Calculated properties

According to a collision-limit estimate on ωB97M(2)//PBE0-D3(BJ), the gas-phase reaction V(NMe2)4 → V(NMe2)3 + NMe2 (remark: not checked against measurements) has an upper bound on log10(k∞/s⁻¹) at 200 °C of -14.1, an upper bound on log10(k∞/s⁻¹) at 300 °C of -8.0 and an upper bound on log10(k∞/s⁻¹) at 400 °C of -3.8.
At the a collision-limit estimate on ωB97M(2)//PBE0-D3(BJ) level, the gas-phase reaction MgCl(OtBu) → MgCl + OtBu (remark: not checked against measurements) shows an upper bound on log10(k∞/s⁻¹) at 200 °C of -24.6, an upper bound on log10(k∞/s⁻¹) at 300 °C of -17.1 and an upper bound on log10(k∞/s⁻¹) at 400 °C of -11.8.
At the a collision-limit estimate on PBE0-D3(BJ) level, the gas-phase reaction Si(NHMe)4 → Si(NHMe)3 + NHMe (remark: not checked against measurements) shows an upper bound on log10(k∞/s⁻¹) at 200 °C of -25.6, an upper bound on log10(k∞/s⁻¹) at 300 °C of -17.5 and an upper bound on log10(k∞/s⁻¹) at 400 °C of -11.9.
According to a collision-limit estimate on ωB97M(2)//PBE0-D3(BJ), the gas-phase reaction Ti(vinyl)(OMe)3 → Ti(OMe)3 + vinyl (remark: not checked against measurements) has an upper bound on log10(k∞/s⁻¹) at 200 °C of -9.8, an upper bound on log10(k∞/s⁻¹) at 300 °C of -4.5 and an upper bound on log10(k∞/s⁻¹) at 400 °C of -0.7.